Compound & System & Theory & Remark & Result \\
\hline
a 4-layer stack of H-MoTe2 in AbA CaC AcA CbC stacking & sites lettered from the bottom, anions in capitals & LDA & not checked against measurements & a (fixed at the monolayer value) 3.465 Å; out-of-plane potential difference (top minus bottom, in vacuum) 0.0 mV; OOP 2D polarization (positive when pointing up) 0.000 pC/m \\
a parallel bilayer of WS2 sliding from AbA BcB to AbA CaC stacking & at +1% biaxial strain, sites lettered from the bottom, anions in capitals & optB86b-vdW & not checked against measurements & lattice constant (fixed at the monolayer value under this strain) 3.200 Å; change in the electrostatic potential step (top vacuum minus bottom vacuum) 121.3 mV; 2D switchable OOP polarization (half the absolute change in dipole moment per area) 0.537 pC/m; single-layer 2D elastic constant C11 140.5 N/m; single-layer 2D elastic constant C12 29.6 N/m \\